First-principles data

Within HSE06 on r2SCAN geometries, W on Si's site at the C core of the basal 90° Shockley partial in SiC in P63mc (4H polytype, Burgers vector 1/3⟨1-100⟩, line along ⟨11-20⟩, glide plane (0001), core structure: glide set, with the single-period reconstruction, one defect per 12.3 Å of line) (remark: not checked against measurements) is found to have a most stable charge state at the dislocation core with the Fermi level at mid-gap of 0.00 e, a lowest-formation-energy charge state in the bulk crystal, EF at midgap of 1 e, a (+2/0) transition level above the bulk valence band maximum for the defect at the dislocation core of 0.80 eV, a charge transition level ε(+2/+1) in the bulk, relative to the VBM of 1.03 eV, a charge transition level ε(+1/0) in the bulk, relative to the VBM of 1.69 eV and a charge transition level ε(0/-1) in the bulk, relative to the VBM of 3.13 eV.
Substitutional Hf on the Ge site at the 90° Shockley partial dislocation in Ge (germanium) in Fd-3m, no. 227 (Burgers vector 1/6⟨112⟩, line along ⟨110⟩, glide plane (111), core structure: glide set, with the double-period reconstruction, one defect per 16.1 Å of line) was studied in HSE06 on r2SCAN geometries (remark: not checked against measurements; an electronic state is unsure), where its most stable charge state at the dislocation core with the Fermi level at mid-gap equals 0.00 e, its lowest-formation-energy charge state in the bulk crystal, EF at midgap equals 0.00 e, its (0/-1) transition level above the bulk valence band maximum for the defect at the dislocation core equals 0.46 eV and its (-1/-2) transition level above the bulk valence band maximum for the defect at the dislocation core equals 0.55 eV.